Calculated properties

crystal & case & theory & remark & peak cross-section of the O K-edge absorption (1st of 3 peaks) [Mb] & peak cross-section of the O K-edge absorption (2nd of 3 peaks) [Mb] & peak cross-section of the O K-edge absorption (3rd of 3 peaks) [Mb] \\
\hline
amorphous InGaZnO4 of low density (5.53 g/cm³) & O atom (of a hydroxyl; neighbours Ga at 1.91 Å (which has 4 O), Zn at 2.01 Å (4 O), In at 2.41 Å (6 O); H at 0.996 Å; 1.0 Å from the defect) at interstitial H (charge +1; as a hydroxyl; nearest metals Zn at 2.4 Å, Ga at 2.5 Å, Ga at 2.5 Å, In at 2.6 Å and In at 3.0 Å), 1 eV broadening, energy scale calibrated to ZnO's measured peak & r²SCAN with half a core hole & not checked against measurements; a learned potential made the glass & 0.60 & 1.33 & 1.33 \\